Computed values

PBEsol gives the polar Pca2₁ phase of HfO$_2$ with 6.25 cat.% Nd and compensating vacancies on 1.56% of O sites (zero external stress, one Hf$_{30}$Nd$_2$O$_{63}$ SQS supercell, one domain, index 1 for the long axis and 3 for the polar axis, pointing along P relative to fluorite) (remark: not checked against measurements) a piezoelectric constant d33 of -2.5 pm/V, a piezoelectric constant d31 of -2.5 pm/V, a piezoelectric constant d32 of -2.2 pm/V, a piezoelectric constant d15 of -3.1 pm/V, a piezoelectric constant d24 of 7.5 pm/V and a piezoelectric constant d33,f of a clamped film (along c) of -3.96 pm/V.
r2SCAN on r2SCAN+rVV10 geometries predicts that a C atom (in C4H9O; bonded to 2 H and 2 C; one of 2 alike) of reacted butanal (turned into C4H9O (with H from the slab, on Ru)) on Ru(0001), with a full layer of H in fcc hollows (coverage 0.99 per nm²) (remark: other products may be lower) has a Bader charge of C (ground state) of 0.09 e and a range of the initial-state C 1s shifts over the like atoms (highest less lowest) of 0.23 eV.